Calculated properties

When orthorhombic Rh2Si (space group Pnma) is calculated with rVV10, the Rh spin moment is 0.00 μ_B. We ran vdW-DF2 on Heusler Rh2MnSn and found that its Rh spin moment is 0.00 μ_B and its Mn spin moment is 3.81 μ_B.